DFT results

Calculations on La4Rh3Ga (Pmm2) with r²SCAN yield a La 5d electron count per atom (filled states) of 2.1, an E_F-referenced center of mass of the occupied La 5d partial DOS of -2.06 eV, a La 4f electron count per atom (filled states) of 0.2, an E_F-referenced center of mass of the occupied La 4f partial DOS of -1.72 eV, a Rh 4d electron count per atom (filled states) of 8.4 and an E_F-referenced center of mass of the occupied Rh 4d partial DOS of -2.27 eV. Calculations on TlNiCo3O8 (C2/m) with r²SCAN+U yield a Co 3d electron count per atom (filled states) of 7.1, an occupied Co 3d band center relative to the valence band maximum of -2.59 eV, an O 2p electron count per atom (filled states) of 4.9 and an occupied O 2p band center relative to the valence band maximum of -3.43 eV. With r²SCAN, we obtain for RbCr3S3 (P63/m) a Rb 4p electron count per atom (filled states) of 6.0, an occupied Rb 4p band center relative to the valence band maximum of -11.48 eV, a Cr 3d electron count per atom (filled states) of 4.9, an occupied Cr 3d band center relative to the valence band maximum of -1.78 eV, a S 3p electron count per atom (filled states) of 4.8 and an occupied S 3p band center relative to the valence band maximum of -3.65 eV. Calculations on LaCu2Sn2 (P21/m) with r²SCAN yield a Sn 5s electron count per atom (filled states) of 1.4, an E_F-referenced center of mass of the occupied Sn 5s partial DOS of -7.58 eV, a Sn 5p electron count per atom (filled states) of 3.0 and an E_F-referenced center of mass of the occupied Sn 5p partial DOS of -2.84 eV. With r²SCAN+U, we obtain for NaSr3MoO6 (C2/c) a Mo 4d electron count per atom (filled states) of 3.5, an occupied Mo 4d band center relative to the valence band maximum of -4.89 eV, an O 2p electron count per atom (filled states) of 5.2 and an occupied O 2p band center relative to the valence band maximum of -3.30 eV. With r²SCAN, we obtain for Mg2GaSbO6 (R3) a Sb 5p electron count per atom (filled states) of 1.1, an occupied Sb 5p band center relative to the valence band maximum of -4.14 eV, an O 2p electron count per atom (filled states) of 5.2 and an occupied O 2p band center relative to the valence band maximum of -1.86 eV. Calculations on LuCuSi (P63/mmc) with r²SCAN yield a Lu 5d electron count per atom (filled states) of 2.3, an E_F-referenced center of mass of the occupied Lu 5d partial DOS of -3.15 eV, a Lu 4f electron count per atom (filled states) of 14, an E_F-referenced center of mass of the occupied Lu 4f partial DOS of -5.02 eV, a Cu 3d electron count per atom (filled states) of 9.7 and an E_F-referenced center of mass of the occupied Cu 3d partial DOS of -3.79 eV. With r²SCAN, we obtain for K2CrPN4 (I-4) a N 2p electron count per atom (filled states) of 4.3 and an E_F-referenced center of mass of the occupied N 2p partial DOS of -4.14 eV. Calculations on Pd3Ag (Cmmm) with r²SCAN yield a Pd 4d electron count per atom (filled states) of 9.3, an E_F-referenced center of mass of the occupied Pd 4d partial DOS of -2.25 eV, an Ag 4d electron count per atom (filled states) of 9.8 and an E_F-referenced center of mass of the occupied Ag 4d partial DOS of -4.16 eV. Calculations on BaLuHO2 (P3221) with r²SCAN yield a Ba 5p electron count per atom (filled states) of 5.9, an occupied Ba 5p band center relative to the valence band maximum of -11.35 eV, a Lu 5d electron count per atom (filled states) of 1.5, an occupied Lu 5d band center relative to the valence band maximum of -2.23 eV, a Lu 4f electron count per atom (filled states) of 14 and an occupied Lu 4f band center relative to the valence band maximum of -1.75 eV. With r²SCAN, we obtain for Cu2InVSe4 (Ama2) a Cu 3d electron count per atom (filled states) of 9.7, an occupied Cu 3d band center relative to the valence band maximum of -2.42 eV, an In 5s electron count per atom (filled states) of 1.9, an occupied In 5s band center relative to the valence band maximum of -3.27 eV, an In 5p electron count per atom (filled states) of 0.9 and a V 3d electron count per atom (filled states) of 3.9. With r²SCAN, we obtain for ZrTiSb (I4/mmm) a Zr 4d electron count per atom (filled states) of 3.3, an E_F-referenced center of mass of the occupied Zr 4d partial DOS of -2.15 eV, a Ti 3d electron count per atom (filled states) of 3.0, an E_F-referenced center of mass of the occupied Ti 3d partial DOS of -1.48 eV, a Sb 5s electron count per atom (filled states) of 1.5 and an E_F-referenced center of mass of the occupied Sb 5s partial DOS of -10.60 eV. With r²SCAN+rVV10, we obtain for Ba2SbO2SBr (P21/m) an O 2p electron count per atom (filled states) of 5.2, an occupied O 2p band center relative to the valence band maximum of -2.29 eV, a S 3p electron count per atom (filled states) of 5.1, an occupied S 3p band center relative to the valence band maximum of -1.17 eV, a Br 4p electron count per atom (filled states) of 5.7 and an occupied Br 4p band center relative to the valence band maximum of -1.93 eV. With r²SCAN+U, we obtain for Rb3NpF6 (P21/c) a F 2p electron count per atom (filled states) of 5.6 and an occupied F 2p band center relative to the valence band maximum of -5.62 eV. With r²SCAN, we obtain for CaLaPd2 (Amm2) a La 5d electron count per atom (filled states) of 2.2, an E_F-referenced center of mass of the occupied La 5d partial DOS of -2.33 eV, a La 4f electron count per atom (filled states) of 0.2, an E_F-referenced center of mass of the occupied La 4f partial DOS of -2.37 eV, a Pd 4d electron count per atom (filled states) of 9.4 and an E_F-referenced center of mass of the occupied Pd 4d partial DOS of -3.18 eV. Calculations on Y3ZnIn3 (C2/m) with r²SCAN yield an In 5p electron count per atom (filled states) of 2.6 and an E_F-referenced center of mass of the occupied In 5p partial DOS of -2.03 eV.